Crystal; Symmetry; Case; Functional; Remark; Result
the reaction CCCCC* → CCC* + C2* on Ru/Si-terminated CsCl-type RuSi(110); -; -; rev-vdW-DF2; the surface itself rearranges; "d(C–C) at the saddle point for the bond being cleaved 2.14 Å; modulus of the imaginary harmonic frequency of the transition structure on a rigid slab 341 cm^-1; net Bader charge of the adsorbate at the transition state -3.65 e; ZPE(TS) − ZPE(reactant state) -0.04 eV"
inward diffusion of B at the Rh(111) surface; -; 1.8 B atoms/nm², from its most stable site up to 2.15 Å deep to that 2.15 to 4.3 Å deep; rev-vdW-DF2 + harmonic transition-state theory; not checked against measurements; "log10 k (k in s⁻¹) at 200 °C -18.5; log10 k (k in s⁻¹) at 300 °C -13.0; log10 k (k in s⁻¹) at 400 °C -9.2"
hexagonal CaZn5; P6/mmm; -; r2SCAN+SOC; not checked against measurements; "SF, summed over both spins 25.4 Å⁻²; mean Fermi velocity vF 9.70 ×10⁵ m/s; density of states at the Fermi level 0.307 states/(eV atom)"
loss of F⁻ from WF3(NH2) on gas-phase electron attachment to leave neutral WF2(NH2); -; -; ωB97M-V//ωB97X-D3(BJ); "not checked against measurements; a ground state's spin is unsure"; reaction threshold energy from thermochemistry at 0 K 1.85 eV
non-crystalline SiC hydrogenated to 42 at.% H (cell formula Si40C44H60); -; one Ar atom, saddle-point configuration at the bottleneck of a single glass model, ring made of 12 Si and 12 C, centered 1.4 Å from the nearest atom of the undeformed glass, closest gas–glass pair Ar–H at 2.23 Å; r2SCAN+rVV10; the glass is a bond-switching model; "highest harmonic frequency of the guest (host atoms fixed) 260 cm^-1; 2nd largest harmonic wavenumber of the guest species with the host immobilized 200 cm^-1"
a free-standing (101) film of 6 cation layers cut from tetragonal (P42/nmc) ZrO2; -; indexed on a 3.6 × 3.6 × 5.2 Å cell, bare, doped with 2 Al for Zr and 1 O vacancy per 45 Å² cell, dopants in the second cation layer; PBEsol on r2SCAN+rVV10 geometries; "the same calculation in r2SCAN+rVV10 missed its lab check; the doped film is only metastable with the dopants in the middle"; segregation energy E_seg relative to the slab centre (negative = favourable) -0.504 eV per Al
θ-Al2O3; C2/m; defect pair of an aluminum vacancy and an oxygen vacancy (V_Al–V_O), most favourable atomic arrangement for each defect charge; r²SCAN; not checked against measurements; "relaxation volume ΔV_rel of the +1 charge state, Fermi energy at the valence band edge -1.7 Å^3; ΔV_rel (q = +1, EF = EC) 5.5 Å^3"
amorphous InGaZnO4 of low density (5.53 g/cm³); -; "O atom (neighbours Zn at 1.95 Å (which has 4 O), Zn at 1.99 Å (5 O), In at 2.04 Å (5 O); 4.35 Å from the defect) at an O vacancy (charge +1; the missing O was bonded to 3 In and 1 Ga; nearest metals Ga at 2.2 Å, In at 2.3 Å, In at 2.4 Å, In at 2.8 Å and In at 3.0 Å)"; r²SCAN; "a learned potential made the glass; this form is never the stable one in HSE06"; "s-orbital spin population in the atom's PAW sphere 0.004 electrons; atomic p spin population (PAW sphere) 0.087 electrons"
Cl⁺ fragment ion production via e⁻ + InClI2 → InI2 + Cl⁺ + 2e⁻ in the gas phase; -; -; CCSD(T)//ωB97X-D3(BJ); not checked against measurements; reaction threshold energy from thermochemistry at 0 K 16.51 eV
Mo(C6H6)2 adsorbed on amorphous SiO2 with 4.1 OH per nm²; -; coverage 0.69 per nm², intact; r2SCAN+rVV10; "one small patch, and a learned potential made the glass; the surface is metastable, as it has a lower form"; "E_def,surf 0.15 eV; adsorbate distortion energy 0.05 eV; interaction energy of the strained adsorbate and surface in the distortion/interaction analysis -1.26 eV; non-local van der Waals contribution to the adsorption energy -0.52 eV"
bare TiN(100) versus amorphous SiO2 with 4.1 OH per nm²; -; "initial uptake of bis(ethylbenzene)molybdenum after the inhibitor aniline (100 Pa; a full layer wherever it stays), precursor at 10 Pa"; transition-state theory on r2SCAN+rVV10 (no better than guessing on published processes); "this method missed its lab check on sticking probabilities; first steps on ideal surfaces, not a film's selectivity; one patch of a glass that a learned potential made; the limits are for a further step that takes 1 s or no time; the slab has a lower form; this approach missed its lab check on selectivity; uptake on SiO2 is rough; uptake on TiN(100) may be too low"; "log₁₀ of uptake rate on TiN(100) over SiO2 (lower limit, 150 °C) -43.7; log₁₀ of uptake rate on TiN(100) over SiO2 (lower limit, 250 °C) -35.4; log₁₀ of uptake rate on TiN(100) over SiO2 (lower limit, 350 °C) -29.7; upper bound on log10(r_TiN(100)/r_SiO2) at 150 °C -42.3; upper bound on log10(r_TiN(100)/r_SiO2) at 250 °C -31.6; upper bound on log10(r_TiN(100)/r_SiO2) at 350 °C -24.2"
polar orthorhombic (Pca21) ZrO2 with Sr on 6.25% of the cation sites and compensating vacancies on 3.12% of the O sites, with the dopants filling adjacent cation planes in turn, normal to the polar phase's b axis; -; stress-free, Zr30Sr2O62 cell, single domain, axis 1 the long one and 3 along the polarization as counted from fluorite; r2SCAN+rVV10; not checked against measurements; "e33 -1.18 C/m2; e31 -1.39 C/m2; e32 -1.57 C/m2; e15 -0.40 C/m2; e24 0.55 C/m2"
free-standing HfO2 slab (parent phase: polar orthorhombic Pca21, orientation: (011), cation layers: 8); -; polar axis along c, 1×2 cell, F⁻ adsorption on the positive face and F-for-O substitution on the negative face, 1 of each per 74 Å² cell; one-shot HSE06 on r2SCAN+rVV10 orbitals and geometries; "this method missed its lab check; the k-mesh can miss a band edge"; "IP (bulk VBM, P⁺ surface) 8.04 eV; ionisation energy from the bulk band edge (polarisation's negative face) 8.43 eV"
(110) monoclinic CuAl surface; C2/m; outer planes as cut: Cu/Al/Cu/Al at depths of 0.0/0.2/0.6/1.0 Å, axes: 12.1 × 4.1 × 6.9 Å; RPBE//rev-vdW-DF2; not checked against measurements; electron work function 4.4 eV
monoclinic ZrO2; P2_1/c; defect pair of a silicon-on-zirconium substitution and an interstitial hydrogen atom (Si_Zr–H_i), charge +1, C1 symmetry, local vibrational mode: the 6th highest of 6, a bend or wag of H across its bond to O; r²SCAN; may lie within the host's longitudinal optical band; "harmonic wavenumber 841 cm^-1; harmonic vibrational frequency with ¹⁸O substituted for ¹⁶O at an O site 0.99 Å from the defect H atom 836 cm^-1"
amorphous Ga-Zn mixed oxide with a molar Ga-to-Zn ratio of 2:1; -; "O atom (bonded to 3 Ga; 2.68 Å from the defect) at an O vacancy holding one H (charge +1; as H on metal; the missing O was bonded to 3 Ga; nearest metals Ga at 1.8 Å, Ga at 2.0 Å, Ga at 2.3 Å, Zn at 3.2 Å and Ga at 3.3 Å)"; LAK on r2SCAN geometries; "such values missed their lab check; a learned potential made the glass"; ¹⁷O quadrupole coupling constant (C_Q) 5.61 MHz
cubic Al2Sc; Fd-3m; chlorine-on-scandium substitution (Cl_Sc); PBEsol + defect scattering theory; not checked against measurements; residual resistivity per atomic percent in the dilute limit 29.6 μΩ cm per at.%
ZnS; F-43m; coherent twin boundary on (111), a rotation twin, under 3% compressive strain along the plane's normal, counting the work against that constant stress; HSE06 on r2SCAN geometries; not checked against measurements; fault energy per unit area 5.3 mJ/m²
gaseous GeH2(thf); -; name: dihydrido(tetrahydrofuran)germanium; ωB97M-V//ωB97X-D3(BJ); -; "Ge 4p contribution to the orbital from which the electron is removed in vertical ionisation 58 %; Ge 4s contribution to the orbital from which the electron is removed in vertical ionisation 21 %; H 1s contribution to the orbital from which the electron is removed in vertical ionisation 17 %; r_rms (ionized orbital, vertical ionization) 1.7 Å"
amorphous In-Ga-Zn oxide (In:Ga:Zn = 5:1:6); -; "O atom (neighbours Zn at 1.91 Å (which has 3 O), Zn at 1.99 Å (4 O), Zn at 2.14 Å (4 O), In at 2.32 Å (6 O); 2.78 Å from the defect) at an O vacancy (charge +1; the missing O was bonded to 1 In and 2 Zn; nearest metals Zn at 1.9 Å, Zn at 1.9 Å, In at 2.3 Å, Zn at 2.8 Å and Zn at 3.1 Å)"; r²SCAN; "a learned potential made the glass; it may ionize in a larger cell; this form is never the stable one in HSE06"; "s-orbital spin population in the atom's PAW sphere 0.005 electrons; atomic p spin population (PAW sphere) 0.045 electrons"
loss of I from Al(CH3CH(CH3)O)I* forming Al(CH3CH(CH3)O)* and I* over Al3Ti(110) (Al-terminated); -; -; optB88-vdW//rev-vdW-DF2; "the same calculation in rev-vdW-DF2 missed its lab check; the top lies below the separated reactants or products"; activation energy from the adsorbed reactant 0.72 eV
amorphous indium gallium zinc oxide with an atomic ratio of In:Ga:Zn = 1:3:2; -; "In atom (neighbours O at 2.05, 2.06, 2.15, 2.20 and 2.33 Å; nearest metal Ga at 3.17 Å; 5.07 Å from the defect) at an O vacancy (charge +1; the missing O was bonded to 2 Ga and 1 Zn; nearest metals Ga at 1.8 Å, Ga at 1.9 Å, Zn at 2.7 Å, Ga at 3.5 Å and Zn at 3.6 Å)"; HSE06 on r2SCAN geometries; "a learned potential made the glass; this form is never the stable one in HSE06"; "s-orbital spin population in the atom's PAW sphere 0.003 electrons; atomic p spin population (PAW sphere) 0.003 electrons; l = 2 spin population in the atom's PAW augmentation sphere 0.001 electrons"
hexagonal Ru; P6_3/mmc; lithium diffusion by exchange with a vacancy, substitutional on the Ru site, paired with V_Ru; r²SCAN; not checked against measurements; "migration barrier in all three dimensions 1.94 eV; highest saddle-point energy for solute jumps, relative to the most stable solute–vacancy pair 0.61 eV; solute–vacancy binding enthalpy at 0 K (positive when the pair is bound) 0.20 eV"
ionizing electron–Te(OH)2 collision producing Te(OH) + OH⁺ + 2e in the gas phase; -; -; PBE0-D3(BJ)//ωB97X-D3(BJ); not checked against measurements; reaction threshold energy from thermochemistry at 0 K 15.73 eV
gaseous isopropoxodimethylindium (InMe2(OiPr)); -; O atom (bonded to C and In), isolated gas-phase molecule; r2SCAN on r2SCAN+rVV10 geometries; -; "initial-state Bader charge of O (no core hole) -1.19 e; Bader atomic charge q(O) in the core-hole final state, hole charge counted -0.70 e"
Si–Si bond oxidation in Si(SiH3)(OH)F-SiH3 (Si cluster model) by aqueous HO2⁻; -; extra explicit H2O: 3, etchant: 1 mol/L, reaction type: multistep oxidation; LC-ωPBE-D3(BJ)/SMD//B3LYP-D4; "this method missed its lab check; the change with temperature is unreliable"; log10 of the per-bond transition state theory rate in s⁻¹ at 80 °C in 1 M etchant 6.1
bromine-terminated silicon (100) in the 2×1 reconstruction (one Br at each end of every dimer); -; one impact of a neutral 25 eV Ar atom, incident along the normal, aimed at a point 0.1 Å from the highest Si atom, on a line that passes 0.77 Å from Br 2.1 Å above the top and 0.10 Å from Si at the top, slab at 0 K, depths below the host's highest atom, negative above it; r2SCAN molecular dynamics; one trajectory, not a mean; "increase in potential energy at t = 1.2 fs -0.01 eV; increase in potential energy at t = 7.1 fs 0.04 eV; increase in potential energy at t = 13 fs 0.73 eV; increase in potential energy at t = 19.2 fs 5.05 eV; increase in potential energy at t = 26.9 fs 14.56 eV; increase in potential energy at t = 28.7 fs 13.59 eV"
orthorhombic Si2N2O; Cmc2_1; defect pair of an oxygen vacancy and an interstitial hydrogen atom (V_O–H_i), charge +1, Cs symmetry, local vibrational mode: the highest of 2; RPBE at r2SCAN's lattice; "the H fills the vacancy; rough, as the stretch pulls hard on its neighbours"; harmonic wavenumber 1591 cm^-1
hexagonal LuPdSn; P-62m; r2SCAN lattice parameters and atomic positions; LAK; -; "resistivity–mean free path product for transport along a, constant-λ approximation 44.3 ×10⁻¹⁶ Ω m²; ρλ along the c axis at constant λ 10.8 ×10⁻¹⁶ Ω m²; resistivity × mean free path (constant MFP, based on direction-averaged conductivity) 21.8 ×10⁻¹⁶ Ω m²"
Mo(110), with half a layer of O in threefold hollows (2×1); -; Cl atom (bonded to 3 Mo of the surface) of the adsorbed product of the step HfCl4 → HfCl3* + Cl*, coverage 0.89 per nm²; PBEsol ΔSCF on r2SCAN+rVV10 geometries; "not checked against measurements; the product may have lower forms"; Cl 2p3/2 BE shift (after adding the work function of the surface without adsorbates, reference: Cl attached to Hf in HfCl4 vapor) -1.92 eV
gaseous Ga(MeCp)Me; -; name: methyl(methylcyclopentadienyl)gallium; binary-encounter-Bethe (BEB) theory on Hartree-Fock orbitals with an ωB97M-V threshold; not checked against measurements; "electron-impact total ionization cross section (TICS) at 50 eV 18.9 Å²; electron-impact total ionization cross section (TICS) at 70 eV 19.8 Å²; electron-impact total ionization cross section (TICS) at 100 eV 19.2 Å²; electron-impact total ionization cross section (TICS) at 200 eV 15.2 Å²; electron-impact total ionization cross section (TICS) at 500 eV 9.04 Å²; electron-impact total ionization cross section (TICS) at 1000 eV 5.55 Å²"
coherently strained Zr on W(100); -; 3-layer film; r2SCAN+rVV10; the slab's magnetism may be an artefact; "work function 4.08 eV; shortest interfacial bond length to substrate W 2.91 Å; Bader partial charge per atom in the first layer 0.78 e; absolute Hirshfeld spin moment per atom of the top layer 0.58 μB; d-band centre of the outermost atomic layer, referenced to the Fermi energy 1.46 eV"